1. Mn/Rh(100) (single adatom): transition-state theory on PBEsol with r2SCAN+rVV10's prefactor (remark: the same calculation in r2SCAN+rVV10 missed its lab check on barriers) adatom hop rate per path along the easy diffusion direction at 25 °C 3.4 s⁻¹, adatom hop rate per path along the easy diffusion direction at 100 °C 870 s⁻¹, adatom hop rate per path along the easy diffusion direction at 250 °C 490000 s⁻¹, adatom hop rate per path along the easy diffusion direction at 400 °C 1.6e+07 s⁻¹
2. vapor-phase conversion of RuCl2(CO)2 into Ru(SiH2Cl)Cl3(CO)2 via SiH2Cl2 oxidative addition: PBE0-D3(BJ)//ωB97X-D3(BJ) (ωB97X-V for some structures) (remark: the same calculation in ωB97M-V missed its lab check on activation energies; the saddle lies below the product; a lower saddle may exist) Δ‡H at 298 K (triplet PES, referenced to separated reactants) 145.2 kJ mol⁻¹